Simulation summary

amorphous mixed oxide of indium, gallium and zinc in the atomic proportions 2:3:1, Ga atom (bonded to 4 O; 2.70 Å from the defect) at interstitial H (charge -1; as a hydroxyl; nearest metals Zn at 2.4 Å, In at 2.5 Å, In at 2.5 Å, Ga at 2.7 Å and Ga at 2.7 Å) by r²SCAN (remark: not checked against measurements; a learned potential made the glass; metals trap two of the electrons, and in HSE06 such forms are almost never as stable as charge +1; without the cell's charged background, about 0.2 eV higher per unit of positive charge; with the core hole its sign may differ) => Ga 1s binding energy shift without final-state effects, relative to the Ga average in the defect-free film -0.26 eV, initial-state gallium 1s core-electron binding energy minus that of the same atom without the defect -0.18 eV
amorphous mixed oxide of indium, gallium and zinc in the atomic proportions 1:4:1, Ga atom (bonded to 4 O; 2.77 Å from the defect) at an O vacancy with one H 2.0 Å away (charge -1; as H on metal; the missing O was bonded to 1 In and 2 Ga; the metals nearest to the vacant site are Ga at 1.5 Å, In at 1.6 Å, Ga at 2.3 Å, Ga at 3.3 Å and Zn at 3.6 Å) by r²SCAN (remark: not checked against measurements; a learned potential made the glass; metals trap two of the electrons, and in HSE06 such forms are almost never as stable as charge +1; without the cell's charged background, about 0.2 eV higher per unit of positive charge; with the core hole its sign may differ) => Ga 1s binding energy shift without final-state effects, relative to the Ga average in the defect-free film 0.23 eV, initial-state gallium 1s core-electron binding energy minus that of the same atom without the defect -0.02 eV
amorphous In-Ga oxide (In:Ga = 1:5), Ga atom (bonded to 5 O; to 4 O without the defect; 2.37 Å from the defect) at interstitial H (charge -1; as a hydroxyl; nearest metals Ga at 2.4 Å, Ga at 2.7 Å, In at 2.7 Å, Ga at 2.8 Å and In at 3.2 Å) by r²SCAN (remark: not checked against measurements; a learned potential made the glass; it may ionize in a larger cell; metals trap two of the electrons, and in HSE06 such forms are almost never as stable as charge +1; without the cell's charged background, about 0.2 eV higher per unit of positive charge; with the core hole its sign may differ) => Ga 1s binding energy shift without final-state effects, relative to the Ga average in the defect-free film -0.14 eV, initial-state gallium 1s core-electron binding energy minus that of the same atom without the defect 0.09 eV
amorphous mixed oxide of indium, gallium and zinc in the atomic proportions 3:1:1, Ga atom (neighbours O at 1.87, 1.87, 1.93, 1.93 and 2.09 Å; nearest metal Zn at 2.92 Å), defect-free, melt-quenched sample 7 by r²SCAN (remark: not checked against measurements; a learned potential made the glass) => Ga 1s binding energy shift without final-state effects, relative to the Ga average in the defect-free film -0.26 eV
amorphous In-Ga oxide (In:Ga = 1:2), Ga atom (with a share of the trapped electrons; neighbours O at 1.89, 1.90 and 1.90 Å; nearest metal In at 2.70 Å; 1.47 Å from the defect) at an O vacancy (charge 0; the missing O was bonded to 1 In and 2 Ga; nearest metals Ga at 1.5 Å, In at 1.5 Å, Ga at 2.5 Å, Ga at 3.3 Å and In at 3.4 Å) by r²SCAN (remark: not checked against measurements; a learned potential made the glass; with the core hole its sign may differ) => Ga 1s binding energy shift without final-state effects, relative to the Ga average in the defect-free film -0.04 eV, initial-state gallium 1s core-electron binding energy minus that of the same atom without the defect 0.08 eV
amorphous mixed oxide of indium, gallium and zinc in the atomic proportions 3:2:1, Ga atom (bonded to 5 O; 2.38 Å from the defect) at interstitial H (charge -1; as a hydroxyl; nearest metals Ga at 2.4 Å, Ga at 2.5 Å, In at 2.6 Å, In at 2.9 Å and Ga at 3.3 Å) by r²SCAN (remark: not checked against measurements; a learned potential made the glass; metals trap two of the electrons, and in HSE06 such forms are almost never as stable as charge +1; without the cell's charged background, about 0.2 eV higher per unit of positive charge; with the core hole its sign may differ) => Ga 1s binding energy shift without final-state effects, relative to the Ga average in the defect-free film -0.32 eV, initial-state gallium 1s core-electron binding energy minus that of the same atom without the defect 0.12 eV
a-GaZnO (Ga:Zn = 1:1), Ga atom (bonded to 5 O; to 4 O without the defect; 2.68 Å from the defect) at an O vacancy (charge +2; the missing O was bonded to 1 Ga and 2 Zn; nearest metals Zn at 1.9 Å, Ga at 2.4 Å, Zn at 2.4 Å, Ga at 2.7 Å and Zn at 2.8 Å) by r²SCAN (remark: not checked against measurements; a learned potential made the glass; without the cell's charged background, about 0.2 eV higher per unit of positive charge; with the core hole its sign may differ) => Ga 1s binding energy shift without final-state effects, relative to the Ga average in the defect-free film 0.38 eV, initial-state gallium 1s core-electron binding energy minus that of the same atom without the defect 0.56 eV
a-InGaO (In:Ga = 2:1), Ga atom (bonded to 4 O; to 5 O without the defect; 2.71 Å from the defect) at an O vacancy (charge 0; the missing O was bonded to 1 In and 2 Ga; nearest metals In at 1.8 Å, Ga at 1.8 Å, Ga at 2.7 Å, Ga at 3.0 Å and In at 3.6 Å) by r²SCAN (remark: not checked against measurements; a learned potential made the glass; the structure isn't a minimum in HSE06; it may ionize in a larger cell; with the core hole its sign may differ) => Ga 1s binding energy shift without final-state effects, relative to the Ga average in the defect-free film 0.30 eV, initial-state gallium 1s core-electron binding energy minus that of the same atom without the defect 0.48 eV
a-GaZnO (Ga:Zn = 1:2), Ga atom (bonded to 4 O; 2.93 Å from the defect) at an O vacancy (charge +2; the missing O was bonded to 2 Ga and 1 Zn; nearest metals Zn at 2.8 Å, Ga at 2.9 Å, Ga at 3.0 Å, Zn at 3.0 Å and Ga at 3.3 Å) by r²SCAN (remark: not checked against measurements; a learned potential made the glass; includes a lasting rearrangement of the glass; without the cell's charged background, about 0.2 eV higher per unit of positive charge; with the core hole its sign may differ) => Ga 1s binding energy shift without final-state effects, relative to the Ga average in the defect-free film 0.61 eV, initial-state gallium 1s core-electron binding energy minus that of the same atom without the defect 0.45 eV
a-GaZnO (Ga:Zn = 2:1), Ga atom (bonded to 4 O; 3.65 Å from the defect) at an O vacancy (charge +2; the missing O was bonded to 2 Ga and 2 Zn; nearest metals Ga at 2.1 Å, Ga at 2.3 Å, Zn at 2.4 Å, Zn at 2.7 Å and Ga at 3.6 Å) by r²SCAN (remark: not checked against measurements; a learned potential made the glass; without the cell's charged background, about 0.2 eV higher per unit of positive charge; with the core hole its sign may differ) => Ga 1s binding energy shift without final-state effects, relative to the Ga average in the defect-free film 0.04 eV, initial-state gallium 1s core-electron binding energy minus that of the same atom without the defect 0.19 eV
amorphous Ga2O3, Ga atom (bonded to 4 O; to 5 O without the defect; 2.29 Å from the defect) at an O vacancy (charge +2; the missing O was bonded to 4 Ga; nearest metals Ga at 2.1 Å, Ga at 2.2 Å, Ga at 2.3 Å, Ga at 2.5 Å and Ga at 3.4 Å) by r²SCAN (remark: not checked against measurements; a learned potential made the glass; without the cell's charged background, about 0.2 eV higher per unit of positive charge; with the core hole its sign may differ) => Ga 1s binding energy shift without final-state effects, relative to the Ga average in the defect-free film 0.63 eV, initial-state gallium 1s core-electron binding energy minus that of the same atom without the defect 0.60 eV
amorphous Ga-Zn oxide (Ga:Zn = 5:1), Ga atom (bonded to 4 O; 3.12 Å from the defect) (the lower in shift of 2 such) at an O vacancy holding one H (charge -1; as H on metal; the missing O was bonded to 2 Ga and 1 Zn; nearest metals Ga at 1.6 Å, Ga at 1.6 Å, Zn at 2.3 Å, Ga at 2.9 Å and Ga at 3.1 Å) by r²SCAN (remark: not checked against measurements; a learned potential made the glass; metals trap two of the electrons; without the cell's charged background, about 0.2 eV higher per unit of positive charge; with the core hole its sign may differ) => Ga 1s binding energy shift without final-state effects, relative to the Ga average in the defect-free film -0.52 eV, initial-state gallium 1s core-electron binding energy minus that of the same atom without the defect -0.12 eV